Calculated properties

bare ruthenium(0001), dichlorobis(cyclopentadienyl)hafnium adsorbed on a full inhibitor layer of butanethiol (bound by BuSH → C4H9S* + ½ H2; 5.7 per nm²), 1.57 nm² supercell
functional: transition-state theory on optB88-vdW//r2SCAN+rVV10
remark: not checked against measurements; with estimated vibrations
decadic logarithm of the molecular desorption rate constant in s⁻¹ at 150 °C: 10.5
decadic logarithm of the molecular desorption rate constant in s⁻¹ at 250 °C: 11.9
decadic logarithm of the molecular desorption rate constant in s⁻¹ at 350 °C: 12.8

reaction SnHBr₂(g) + e⁻ → SnHBr⁺(g) + Br⁻(g) + e⁻
functional: PBE0-D3(BJ)//ωB97X-D3(BJ)
remark: not checked against measurements
0 K thermochemical limit for the reaction: 7.62 eV

amorphous SiO2 with 4.1 OH per nm², etch step (*O)2SiF2 + HF(g) → (*O)SiF3 + *OH (HF breaking the Si-O back bond; once the site has reacted with 1 HF), at a site where one Si atom starts bonded to F at 1.57, F at 1.58, O at 1.59, O at 1.61 Å, 1.45 nm² cell
functional: r2SCAN+rVV10
remark: not checked against measurements; one patch of a glass that a learned potential made; one site of one small amorphous model; the surface is metastable, as it has a lower form
E_ads of the reactant prior to reaction (more negative = stronger binding): -0.68 eV
reaction energy from the separated reactants to the product: -0.69 eV

gas-phase reaction CrCp2 + NH3 → CrCp(NH2) + CpH
functional: transition-state theory on CCSD(T)//PBE0-D3(BJ)
remark: not checked against measurements; a ground state's spin is unsure; the program warned about an electronic state; the products need a change of spin; the barrier from the reactants' complex may be much higher
log10(k_obs/s⁻¹) under pseudo-first-order conditions, 100 Pa co-reactant, 200 °C: -11.3
log10(k_obs/s⁻¹) under pseudo-first-order conditions, 100 Pa co-reactant, 300 °C: -8.9
log10(k_obs/s⁻¹) under pseudo-first-order conditions, 100 Pa co-reactant, 400 °C: -7.2

diamond cubic Si, Cl at a substitutional site (Cl_Si), charge +2, spin 1/2, about C2v symmetry, nucleus: Si with 4 Si at 2.35 to 2.36 Å, 3.89 Å from the atom with the most spin, mean of 2 alike
functional: HSE06
remark: the isotropic part lacks core polarization
isotropic hyperfine constant a(²⁹Si): -9.24 MHz
axial component b of the ²⁹Si hyperfine tensor (A∥ = a + 2b): -0.81 MHz

decomposition of surface-bound MoO₂F₂ to surface-bound MoOF₂ and O on Mo(110) with 23.2 coadsorbed B atoms per nm², surface cell area 1.12 nm²
functional: rev-vdW-DF2
remark: this method missed its lab check on clean surfaces' barriers
TS energy vs. gas-phase reactant: -1.08 eV

reaction TaH* + H* → Ta* + H₂* on Si-terminated TaSi₂(10-12)
functional: optB88-vdW//rev-vdW-DF2
remark: the same calculation in rev-vdW-DF2 missed its lab check; the surface itself rearranges
activation barrier with respect to the separately adsorbed reactants: 1.22 eV

amorphous InGaZnO₄, Zn atom (with a share of the trapped electrons; neighbours O at 1.94 and 2.13 Å; H at 1.86 Å; nearest metal Ga at 2.46 Å; 1.75 Å from the defect) at an O vacancy holding one H (charge -1; as H on metal; the missing O was bonded to 1 In, 2 Ga and 1 Zn; nearest metals Zn at 1.8 Å, Ga at 2.2 Å, Ga at 2.4 Å, In at 2.5 Å and Ga at 2.9 Å)
functional: r2SCAN ΔSCF
remark: not checked against measurements; a learned potential made the glass; it may ionize in a larger cell; metals trap two of the electrons, and in HSE06 such forms are almost never as stable as charge +1; includes a lasting rearrangement of the glass; without the cell's charged background, about 0.2 eV higher per unit of positive charge
ΔBE(Zn 2p) relative to the Zn mean in the defect-free film: 0.53 eV

hexagonal BN, Ni atom occupying a B lattice site (Ni_B), dopant-favourable growth limit, (Δμ_Ni, Δμ_B) = (0, -1.77) eV with respect to the elements
functional: r2SCAN+rVV10 with HSE06 band edges
remark: not converged with the cell's size; not checked against measurements
formation energy (charge +1, Fermi level at VBM): 4.04 eV
formation energy (charge 0, Fermi level at VBM): 5.08 eV
formation energy (charge -1, Fermi level at VBM): 7.81 eV
formation energy (charge -2, Fermi level at VBM): 13.07 eV
defect formation energy at mid-gap: 5.06 eV

β-Si₃N₄, N vacancy defect next to an O atom occupying a N lattice site (Vac_N–O_N), most stable geometry for each charge state
functional: r2SCAN
remark: the pair may not be bound; not checked against measurements
lowest principal value of the elastic dipole tensor for q = +2, E_F = E_VBM (positive = expansive): -15.0 eV
intermediate principal double-force moment of the defect (elastic dipole, positive = expansive), charge +2, Fermi level at the top of the valence band: -4.6 eV
P_1 in the +2 charge state for E_F = E_v (elastic dipole principal values ordered P_1 ≥ P_2 ≥ P_3, positive for dilatation of the crystal): 8.7 eV

cubic In₂O₃, interstitial F atom next to a Ge atom occupying an In lattice site (Fᵢ–Ge_In), charge +1, spin 1/2, on the In site with 6 O at a mean 2.18 Å, about C1 symmetry, nucleus: In with 6 O at 2.12 to 2.28 Å, 3.55 Å from the atom with the most spin
functional: DD-PBE0 on HSE06 geometries
remark: a lower, rearranged state exists
e²Qq/h of ¹¹⁵In: 144 MHz
Voronoi spin population of the atom: -0.001 electrons

Sn adatom on free-standing monolayer 2H-MoTe₂
functional: rev-vdW-DF2
remark: its spin or shape changed in this method; such values missed their lab check
(−/0) defect level above the top of the valence band: 1.33 eV
(−/0) defect level below the bottom of the conduction band: -0.22 eV
(0/-1) transition level referenced to vacuum: -3.75 eV